When a (100) film of Pt2Pd2Sn (about 9 Å thick ({100} on the underlying tetragonal axes), with Cu for the outermost Pd) is calculated with GGA-PBEsol, the work function is 4.85 eV. We ran r2SCAN+rVV10 on NaO2Cl(001) (C2/c) (d_slab = 11.4 Å) and found that its ionization potential is 5.30 eV. When Cu3Ge (I4/mmm) is calculated with mBEEF (remark: doubtful: it includes the strain energy of another functional's geometry), the formation energy is -0.02 eV/atom. When Al2BiSbO8(010) (Cmmm) (d_slab = 9.8 Å) is calculated with LDA (remark: doubtful: it includes the strain energy of another functional's geometry), the surface energy is 1.11 J/m2. When a W_Hf center (13-fold site) in Hf5Te4 (I4/m) (1 out of 15) is calculated with r²SCAN, the lattice constant a is 10.66 Å, the lattice constant c is 3.781 Å, the mean distance from the doped site to its 13 nearest neighbours is 3.188 Å and the change in volume per atom is -1.373 %. When CrZn4 (I4/m) is calculated with MACE-MPA-0 (machine-learned potential), the elastic constant C44 is 42.87 GPa, the Poisson's ratio (Hill average) is 0.346, the longitudinal speed of sound in a polycrystal is 3.968 km/s, the transverse speed of sound in a polycrystal is 1.924 km/s and the elastic Debye temperature is 262.3 K. We ran rev-vdW-DF2 on a neutral Se interstitial in Hf2SnS4Se2 (Cm) (27-atom cell, from the pure elements) and found that its formation energy is 1.44 eV. We ran r2SCAN+rVV10 on the (110) surface of Y8FeGa2 (C2/m) (4.8 Å film) and found that its density of states within about 0.2 eV of the Fermi level is 0.981 states/eV per atom. We ran GGA-PBEsol on CaY2Te3(11-20) (P-3m1) (d_slab = 8.7 Å) and found that its surface energy is 0.77 J/m2. When a C_B center in Sc2NbB6 (P6/mmm) (8.33% C substitution) is calculated with r2SCAN-L (remark: doubtful: the average over energy may be far from the value at the Fermi level itself, and can even change the other way), the density of states within about 0.4 eV of the Fermi level is 0.121 states/eV per atom. We ran HISS on a Sn_Al center (site 1 of 6) in RhCu3Al6 (P3m1) (1 out of 18) and found that its density of states within about 0.4 eV of the Fermi level is 0.164 states/eV per atom. We ran r²SCAN on YB2C2(101) (I4/mcm) (d_slab = 12.7 Å) and found that its density of states within about 0.2 eV of the Fermi level is 0.146 states/eV per atom. When ZrMoGe (Pnma) is calculated with PET-MAD-S 1.6 (machine-learned potential), the formation energy is -0.65 eV/atom. When a Mg_Sc center in Sc2RuNi (Fm-3m) (1 out of 16) is calculated with HSE06 (remark: doubtful: it includes the strain energy of another functional's geometry), the substitution energy is 1.00 eV. We ran GGA-PBEsol on HfNiGa (P-62m) and found that its formation energy is -0.69 eV/atom. When a Si_Mo center in Mo (Im-3m) (1 out of 32) is calculated with OFR2 (remark: doubtful: it includes the strain energy of another functional's geometry), the substitution energy is -0.52 eV. We ran BEEF-vdW on a C_i^× center in Pd5CuSe8 (I-4m2) (relative to the pure elements, supercell of 28 atoms) (remark: doubtful: it includes the strain energy of another functional's geometry) and found that its formation energy is 3.34 eV. When Bi2O2S(001) (Pnnm) (d_slab = 7.6 Å) is calculated with GGA-PBEsol, the surface energy is 0.56 J/m2. We ran LDA on ZnInF6(11-20) (R-3) (d_slab = 7.9 Å) (remark: doubtful: it includes the strain energy of another functional's geometry) and found that its surface energy is 0.68 J/m2. We ran r²SCAN on the (311) surface of L12 TiIr3 (Pm-3m) (4.6 Å film) and found that its density of states within about 0.2 eV of the Fermi level is 1.011 states/eV per atom. When Ti4Fe(100) (I4/m) (d_slab = 7.1 Å) is calculated with HISS (remark: doubtful: it includes the strain energy of another functional's geometry), the surface energy is 2.86 J/m2. When a Sb_Ga^× center in Pb3Ga3Ge2SbO14 (P321) (46-atom supercell) is calculated with HSE06, the mean outward shift of the defect site's first shell of neighbours is 0.026 Å and the largest shift of a host atom is 1.314 Å. We ran r2SCAN+SOC on IrSn (P-3m1) and found that its density of states within about 0.4 eV of the Fermi level is 0.477 states/eV per atom. We ran rigid-ion Morse (force field) on Li2ZrO3 (Cmmm) and found that its volume is 11.0 Å³/atom.